Simulation summary

formula & space group & case & functional & remark & conduction band minimum below the vacuum level [eV] & experimental value \\
\hline
InAlN2 & I-42d & (110) surface, 10.0 Å film & rev-vdW-DF2 & - & 4.49 & - \\
GeO & P4/nmm & nanosheet, 2 layers & DFT-LDA & - & 4.00 & - \\
PbFI & - & nanosheet, under +1.5% of biaxial strain in its plane & DFT (PBE) & - & 4.35 & - \\
LaAsTe(010) & Pnma & 4.1 Å film & DFT (PBEsol) & - & 4.54 & - \\
Nb$_{2}$CO$_{2}$Se(100) & P2$_{1}$ & 5.4 Å film & HSE06@PBE & - & 3.58 & - \\
wurtzite AlAs & P63mc & (11-20) surface, 4.0 Å film & RPBE+D3 & - & 3.58 & AlAs (F-43m): electron affinity = 3.5 eV (300 K) \\
Sn2F3I & Cmcm & (110) surface, 8.1 Å film & DFT (PBEsol) & - & 2.82 & - \\
beta-GaTe & - & nanosheet, 4 layers & r2SCAN+D3(BJ) & - & 4.19 & - \\
theta-Al$_{2}$O$_{3}$(100) & - & 11.4 Å film & DFT-LDA & - & 2.69 & Al2O3 (amorphous): electron affinity = 3 eV \\
In₄TeSeS₂ & Cm & isolated sheet, 1-layer-thick film & vdW-DF-cx & doubtful & 4.10 & - \\
Ge$_{3}$Si(10$\bar{1}$1) & R$\bar{3}$m & 6.8 Å film, hydrogen-capped & DFT (PBEsol) & - & 3.53 & - \\
GeO$_{2}$ & - & thin (0001)-oriented layer, about 10 Å thick, with S for the outermost O & DFT (PBE) & - & 4.31 & - \\